Computed values

r2SCAN-L predicts that hexagonal BaAgHgGa<sub>3</sub> (space group P6<sub>3</sub>/mmc) (remark: doubtful: it includes the strain energy of another functional's geometry) has a mixing energy relative to BaAg<sub>2</sub>Ga<sub>3</sub> and BaHg<sub>2</sub>Ga<sub>3</sub> in the P6/mmm structure of 2.748 meV/atom.